First-principles data

| Crystal | Symmetry | Case | Method | Frequency of the lowest Γ-point optical mode (negative values denote imaginary frequencies) [cm-1] |
|---|---|---|---|---|
| cubic LaAlO3 | Pm-3m | +4.5% biaxial strain in the (111) plane | LAK | 94.72 |
| 1T-HfSe2 | P-3m1 | - | rev-vdW-DF2 | 94.63 |
| chalcopyrite copper gallium selenide | - | -0.8% biaxial strain in the (001) plane | DFT (LDA) | 67.91 |
| YInSc2O6 | R32 | - | SevenNet-0 (machine-learned potential) | -175.0 |